Computed values

trigonal In$_2$Hf$_4$BN(10$\bar{1}$0) surface in P$\bar{3}$m1, 11.5 Å film by r2SCAN => mean nearest-neighbour distance 2.445 Å, z$_{max}$ − z$_{min}$ of the slab's atomic positions 10.46 Å, minimum nearest-neighbour distance 2.151 Å
tetragonal Al$_5$PSb$_4$(100) surface in I$\bar{4}$, 19.0 Å film by PBEsol => mean nearest-neighbour distance 2.529 Å, z$_{max}$ − z$_{min}$ of the slab's atomic positions 18.28 Å, minimum nearest-neighbour distance 2.380 Å
monoclinic ZrHf$_3$SeTe$_7$ in Cm, atomically thin sheet, 2 layers by r²SCAN+D3(BJ) => mean nearest-neighbour distance 2.825 Å, thickness t measured between outermost atomic centres 10.33 Å, mean layer spacing 6.745 Å
tetragonal InPt$_3$(100) surface in I4/mmm, 6.1 Å film by r2SCAN => mean nearest-neighbour distance 2.757 Å, z$_{max}$ − z$_{min}$ of the slab's atomic positions 4.354 Å, minimum nearest-neighbour distance 2.698 Å